Crystal	Symmetry	System	Method	Result
Fe3Co	Pmma	(100) surface, 4.0 Å film	DFT-PBEsol	density of states N(E) averaged over approximately E_F ± 0.2 eV 1.091 states/eV per atom; spin polarization P close to the Fermi level -50.08 %; maximum local spin moment 2.712 Bohr magnetons
fluorite-type Al2Cu	Fm-3m	(110) surface, 10.1 Å film	PBEsol+D3(BJ)	density of states N(E) averaged over approximately E_F ± 0.2 eV 0.325 states/eV per atom
Hf3 S2 Se2 Te2	C2/m, #12	-	vdW-DF2	density of states N(E) averaged over approximately E_F ± 0.2 eV 0.154 states/eV per atom
Mn1 Pt1 Sb1	-	(110)-oriented slab, thickness of about 11 Å, with substitution of the outermost Mn by Re	DFT-PBE	density of states N(E) averaged over approximately E_F ± 0.2 eV 0.496 states/eV per atom; spin polarization P close to the Fermi level 43.50 %; maximum local spin moment 3.908 Bohr magnetons